{"compound": "Ti on W's site in free-standing monolayer 2H-WSe2", "method": "HSE06", "remark": "not checked against measurements", "neutral defect formation energy referenced to hcp Ti and bcc W [eV]": -0.68}
{"compound": "W substituting for Mo in free-standing monolayer 2H-MoTe₂", "method": "HSE06", "remark": "not checked against measurements", "formation energy for q = 0, chemical potentials from bcc W and bcc Mo [eV]": 0.60}